Simulation summary

When MeNHNH2 adsorbed on hydroxylated α-Al2O3(0001), with 15.3 bridging OH per nm² (intact molecule, surface coverage 0.73 nm^-2) is calculated with RPBE-D3//r2SCAN+rVV10 (remark: not checked against measurements), the adsorption energy, negative when adsorption is favourable is -0.72 eV.
We ran r2SCAN with a full core hole on an O atom (neighbours Ga at 1.86 Å (which has 4 O), Ga at 2.04 Å (5 O), Zn at 2.12 Å (4 O), In at 2.24 Å (6 O)) in amorphous indium gallium zinc oxide with an atomic ratio of In:Ga:Zn = 2:1:2 (pristine structure from quench run 2, 1 eV line broadening, absolute energy scale set by the measured peak of ZnO) (remark: such values missed their lab check; a learned potential made the glass) and found that its X-ray absorption onset E_onset at the O K edge (0.25 Mb criterion) is 532.63 eV, its centroid energy of the O K-edge absorption spectrum between 528 and 548 eV is 538.70 eV, its E_peak (O K-edge XAS, peak 1 of 2) is 534.8 eV and its O K-edge photoabsorption peak location (no. 2 of 2) is 541.8 eV.
When Al(C) in 4H-silicon carbide (4H, hex. C site, net charge -1, 1E+20 defects/cc, excl. free-carrier scattering) is calculated with HSE06 (partly with r2SCAN force constants) + T-matrix and Boltzmann transport (remark: the same calculation in r2SCAN missed its lab check on dopants that give free carriers; the defect's scattering is probably a little low; from a small supercell, whose images affect the defect strongly), the κL (⊥ c, 300 K) is 222 W/m-K and the c-axis lattice thermal conductivity κL at 300 K is 201 W/m-K.
When an O atom (of a hydroxyl; neighbours Zn at 2.00 Å (which has 5 O), Zn at 2.00 Å (4 O), Zn at 2.02 Å (4 O); H at 1.022 Å; 1.02 Å from the defect) at interstitial H (charge +1; as a hydroxyl; nearest metals Zn at 2.4 Å, Zn at 2.4 Å, Zn at 2.4 Å, Zn at 2.5 Å and Zn at 2.5 Å) in amorphous In-Zn oxide (In:Zn = 1:5) is calculated with LAK ΔSCF on r2SCAN geometries (remark: a learned potential made the glass; without the cell's charged background, about 0.2 eV higher per unit of positive charge), the oxygen 1s core-level binding energy minus its mean value in the film without defects is 1.50 eV.
We ran LDA on t-Hf₀.₅Zr₀.₅O₂:Ga (P42/nmc) with 18.8% Ga on the cation sublattice and 4.69% charge-compensating V_O on the O sublattice (σ = 0, single SQS configuration, Hf₁₃Zr₁₃Ga₆O₆₁) (remark: not checked against measurements; the tetragonal cell is distorted, and is tetragonal only on average) and found that its min(apc, bpc, cpc) is 4.988 angstrom, its intermediate pseudocubic lattice constant is 5.026 angstrom and its longest edge of the pseudocubic cell is 5.107 angstrom.
When tetragonal HfCd [P4/nmm] (DFT-r2SCAN optimised crystal structure) is calculated with HSE06 + Boltzmann transport with a constant relaxation time (remark: the same calculation in r2SCAN missed its lab check on Hall coefficients for a constant mean free path; a component's sign depends on the scattering that is assumed), the ordinary Hall effect (OHE) coefficient in a weak a-axis magnetic field at 295 K (negative for electrons) is 5.66 ×10⁻¹⁰ m³/C, the ordinary Hall coefficient R0 in the low-field limit (T = 295 K, H ∥ c, negative for electrons) is 0.229 ×10⁻¹⁰ m³/C and the direction-averaged initial slope dρ_H/dB of the ordinary Hall resistivity at 295 K (negative if electron-like) is 3.85 ×10⁻¹⁰ m³/C.
When the aqueous conversion of [TiO(H3SiO4)(OH)2]⁻ (tetrahedral, singlet, ligand bound by 1 O, protonated at O ×3) to [Ti(H3SiO4)(OH)4(H2O)]⁻ (octahedral, singlet, ligand bound by 1 O, protonated at O ×3) (balanced by liquid water; ligand, in any protonation state: silicate) is calculated with r2SCAN-D4/SMD//B3LYP-D4 with no outer waters (remark: not checked against measurements), the standard Gibbs free energy change at 25 °C is 19.8 kJ mol⁻¹.
We ran r2SCAN on Re on Ag's site at the intrinsic stacking fault on (111) in Ag [Fm-3m] and found that its Bader charge on Re at the site closest to the fault plane is 0.20 e, its d_min(Re–X) at the site nearest the fault plane, X = any neighboring atom is 2.88 angstrom, its Bader charge of Re far from the fault is 0.20 e, its dNN(Re) far from the fault is 2.876 angstrom and its V_rel (far from the fault) is -1.9 Å3.
When the band of the antisymmetric Si-H stretch of SiH2 bonded to two Si (one mode per cell) at the reacting site after the step Si2H6(g) → Si2H5* + H* (at the two atoms of one dimer (bare Si and bare Si)) on Si(001)-(2×1) surface terminated with hydrogen except at the reaction site (supercell cross-section 2.4 nm²) is calculated with rev-vdW-DF2 (remark: the product may have lower forms), the ν̃_harm is 2117 cm-1.
When the intermediate in the aqueous cleavage of the Si-Br bond of SiH3-Br by water (helped by HF) (3 further explicit waters, etchant at 1 mol/L, associative path; at this point: adduct) is calculated with ωB97M-V/SMD//B3LYP-D4, the Si-Br WBO (bond to leaving group) is 0.41, the IAO partial charge of the central Si is 0.86 e, the intrinsic atomic orbital (IAO) charge of the departing bromine is -0.65 e and the Wiberg bond index (WBI) for the new Si-O bond is 0.44.
We ran r2SCAN on Ti in the symmetric tilt Σ3(111)/[11̄0] GB of fcc Ir (solute coverage of one atom per 0.77 nm²) (remark: only its sign was checked against measurements) and found that its Rice-Wang embrittlement energy per solute atom, signed negative for embrittlers and positive for cohesion enhancers, solute at its lowest-energy site on either fracture surface is -0.35 eV and its change in the Griffith work of interfacial separation due to the solute (most stable site on either fracture surface) is -0.07 J/m².
We ran transition-state theory on optB88-vdW//r2SCAN+rVV10 on tricarbonyl(trimethylenemethane)ruthenium adsorbed on a full inhibitor layer of butanethiol (bound by BuSH → C4H9* + S* + ½ H2; 2.7 per nm²) on W(110) (clean surface) (simulation cell cross-section 1.48 nm²) (remark: not checked against measurements; with estimated vibrations) and found that its Ea(molecular desorption, 250 °C) in the Arrhenius rate law is 0.62 eV, its log10 of the rate coefficient for molecular desorption in s⁻¹ at 150 °C is 10.2, its log10 of the rate coefficient for molecular desorption in s⁻¹ at 250 °C is 11.6 and its log10 of the rate coefficient for molecular desorption in s⁻¹ at 350 °C is 12.5.
We ran RPBE on 4 atomic planes of hcp Re(0001) sandwiched between two fcc Cu(111) electrodes (written from the bottom layer up, lattice-matched with 16:13:16 surface cells, strains up to 1.1%, close-packed rows misoriented by 14° at the lower interface and 14° at the upper, upper lead in the same crystal orientation as the lower) (remark: the same calculation in r2SCAN missed its lab check; an idealized interface) and found that its work of adhesion Wad at the Re/upper Cu interface is 2.59 J/m².
We ran rev-vdW-DF2//r2SCAN+rVV10 on MoF6 adsorbed on a full inhibitor layer of butanethiol (bound by BuSH → C4H9S* + ½ H2; 5.6 per nm²) on bare TiN(100) surface (simulation cell cross-section 1.78 nm²) (remark: not checked against measurements; its electronic state is in doubt; the adsorbed precursor is ionized, so this holds only at about one per cell; the reference layer relaxed to a lower form) and found that its molecular adsorption energy, E(surface + molecule) − E(surface) − E(molecule) is -0.74 eV.
We ran LAK + Boltzmann transport with a constant mean free path on monoclinic BaAu₂Sb₂ [P2₁/m] (r2SCAN-optimized geometry with lattice parameters b < a < c) (remark: not checked against measurements; without dispersion, so weakly bound layers or chains may lie too far apart) and found that its orbital magnetoresistance with the field perpendicular to the current (three-axis average, field × mean free path = 100 T nm) is 3.4 %, its orbital magnetoresistance with the field perpendicular to the current (three-axis average, field × mean free path = 1000 T nm) is 80 %, its longitudinal Lorentz-force magnetoresistance Δρ/ρ0 (three-axis mean, B × mean free path = 100 T nm) is 1.3 % and its longitudinal Lorentz-force magnetoresistance Δρ/ρ0 (three-axis mean, B × mean free path = 1000 T nm) is 24 %.
We ran r2SCAN ΔSCF on r2SCAN+rVV10 geometries on a C atom (in C6H10; bonded to 3 H and C; one of 2 alike) of reacted 3-hexyne (inserted into a surface Si-N bond) on amorphous Si₃N₄ surface with 4.3 NH₂ and 4.3 NH groups per nm² (θ = 0.86 nm⁻²) (remark: its lab check passed, but had no case like this; one small patch, and a learned potential made the glass; the surface is metastable, as it has a lower form; other products may be lower) and found that its C 1s core-electron binding energy (CEBE) from the adsorbate-free substrate's vacuum level on a scale anchored to one measured line is 288.93 eV.
When CO₂(a) → CO(a) + O(a) on the Rh(211) surface with a preadsorbed oxygen density of 15.0 atoms/nm² (cell cross-section 1.07 nm^2) is calculated with r2SCAN+rVV10//rev-vdW-DF2 (remark: not checked against measurements; the surface itself rearranges; an adsorbed state may be short-lived; the search may have missed a lower arrangement of the layer; the slab's lower magnetic state isn't used), the energy change of the surface reaction, each species adsorbed on its own is 1.73 eV.
We ran HSE06-D3//r2SCAN+rVV10 on H₂S on an initially clean TiO₂(101) surface, anatase polymorph (intact molecule, surface coverage 0.86 nm^-2) (remark: not checked against measurements) and found that its adsorption energy, negative when adsorption is favourable is -0.80 eV.
We ran DD-PBE0 on N occupying the oxygen site in underdense a-InGaZnO₄ (ρ = 4.75 g cm⁻³) (in place of an O atom that had two Ga neighbors at 1.86 and 1.89 Å and one In neighbor at 2.23 Å) (remark: a learned potential made the glass; not checked against measurements, and a related check on crystals missed; one site in one model) and found that its O vacancy filling energy relative to ½N₂ (q = 0 empty, q = -1 filled, EF at the CBM, negative if exothermic) is -1.09 eV and its O vacancy filling energy relative to ½N₂ (q = +2 empty, q = -1 filled, EF at the CBM, negative if exothermic) is -2.70 eV.
We ran r2SCAN-D4//ωB97X-D3(BJ) on the CCl₂I + F channel of gas-phase CFCl₂I dissociation (remark: not checked against measurements) and found that its bond dissociation energy D_0 is 4.27 eV.
We ran rev-vdW-DF2 on CCC(C)CCHCO adsorbed on Ru(10-11) (remark: this method missed its lab check) and found that its formation energy E_f with respect to gaseous CH₄, H₂O and H₂ is 8.40 eV.
When ZnO (wurtzite), Hf content 4.17% of cation sites, compensating cation vacancies 4.17% of cation sites (zero stress, single Zn₄₄Hf₂O₄₈ SQS, monodomain state) is calculated with r2SCAN (remark: not checked against measurements), the elastic tensor component C11 is 185 GPa, the elastic tensor component C12 is 112 GPa, the elastic tensor component C13 is 98 GPa, the elastic tensor component C33 is 159 GPa and the elastic tensor component C44 is 36 GPa.
When a surface Zr atom (bonded to 5 O, and to 2 F of the adsorbate; 0.8 Å below the adsorbate-free surface's top heavy atom) beside reacted ClF3 (split into ClF (on O and Zr) and 2 × F (on Zr)) on bare monoclinic ZrO2(-111) (coverage 0.75 per nm²) is calculated with r2SCAN+rVV10 (remark: other products may be lower), the shortest Zr–O bond length is 2.10 angstrom, the largest bond length d(Zr–O) is 2.31 angstrom, the shortest Zr–F bond length to the adsorbate is 1.95 angstrom and the max. Zr-F bond length (substrate-adsorbate) is 2.24 angstrom.
When interstitial C near the interface of SiO₂ with the ±c faces of 4H-SiC (0.7 Å into the 4H-SiC from interface 2, the C face, (000-1), of 4H-SiC against SiO2, bonded to 1 C + 3 Si at charge +2, bonded to 1 C + 1 H + 2 Si at charge -2) is calculated with HSE06 (remark: one site in one model), the total spin moment in charge state +1 is 1 Bohr magnetons, the distance from the C atom to its nearest bonded neighbour, C, charge state +1 is 1.454 angstrom, the partial charge of the carbon atom from intrinsic atomic orbitals, charge state +1 is -0.76 e and the maximum Hirshfeld spin moment on a single atom (C), charge state +1 is 0.52 Bohr magnetons.
When gaseous ReMe4 (name: tetramethylrhenium) is calculated with PBE0-D3(BJ)//ωB97X-D3(BJ), the vertical ionization energy is 6.16 eV.
We ran r2SCAN+rVV10 on the ligand transfer F* + AlCl(CH3)2 → Cl* + AlF(CH3)2, which hands Cl to a top Zn atom (originally bonded to 5 F) on ZnF2(110) (1.65 nm² cell) (remark: the product has a lower form) and found that its zero-point energy correction to the reaction energy, from separated reactants to separated products is 0.00 eV.
When Ga substituting for one Mo atom at a depth of 3.1 Å in Si-terminated tetragonal MoSi₂(112) is calculated with RPBE on rescaled rev-vdW-DF2 geometries (remark: the same calculation in rev-vdW-DF2 missed its lab check on pure metals), the formation energy of substitutional Ga at the Mo site relative to GaH₃(g) − 3/2 H₂(g) and Mo(s) is 2.02 eV and the E_seg (vs. equivalent site 5.0 Å deep, negative when this site is preferred) is -0.47 eV.
We ran PBEsol on hexagonal Y₃NiAl₃Ge₂ [P6̄2m] (DFT-r2SCAN optimised crystal structure) and found that its Sharvin conductance per unit area through the (0001) plane is 0.258 ×10¹⁵ S/m², its Sharvin conductance per unit area through the (101̄0) plane is 0.367 ×10¹⁵ S/m², its Sharvin conductance per unit area through the (112̄0) plane is 0.368 ×10¹⁵ S/m² and its Sharvin conductance per unit area through the (101̄1) plane is 0.321 ×10¹⁵ S/m².
When Mg_Ga + H near the interface of amorphous Al₂O₃ on amorphous InGa₃Zn₂O₈ (2.3 Å into the a-InGa₃Zn₂O₈ from interface 1) is calculated with r2SCAN (remark: one site in one model; this method missed its lab check), the O–H separation at charge state 0 is 0.973 angstrom, the harmonic wavenumber of the O-H stretching vibration for charge state 0 is 3594 cm-1, the anharmonic ν(O-H), q = 0 is 3386 cm-1, the harmonic vibrational frequency of the O-D stretch, charge 0 is 2617 cm-1 and the O-D stretch frequency including anharmonicity, defect charge 0 is 2506 cm-1.
We ran harmonic transition-state theory on optB88-vdW//rev-vdW-DF2 on the reaction Cu(hfac)2* → Cu(hfac)* + hfac* on Al-terminated θ-CuAl2(001) precovered with 3.8 CH3 per nm² (1.83 nm² cell, hfac: hexafluoroacetylacetonate) (remark: the same calculation in rev-vdW-DF2 missed its lab check on clean surfaces' barriers; the surface itself rearranges; it may split as it lands; the saddle has no imaginary mode on a rigid slab; the search may have missed a lower arrangement of the layer; may be too fast, as any rise to the separated fragments isn't counted) and found that its 200 °C forward rate constant, log10(k/s⁻¹) is 10.3, its 300 °C forward rate constant, log10(k/s⁻¹) is 10.7 and its 400 °C forward rate constant, log10(k/s⁻¹) is 10.9.
We ran ωB97M(2)//PBE0-D3(BJ) on the gas-phase reaction NbF5(OH2) → NbF5 + H2O (remark: not checked against measurements) and found that its bond-breaking enthalpy at 298 K is 79.6 kJ mol⁻¹.
When AlN in the flat-layer P6_3/mmc-type hexagonal structure (planarity imposed), with Zn on 6.25% and Mo on 2.08% of cation sites (σ = 0, single SQS configuration, Al₄₄Zn₃MoN₄₈) is calculated with HSE06 on r2SCAN+rVV10 geometries (remark: not checked against measurements), the energy referenced to the wurtzite polymorph is 204.9 meV per formula unit.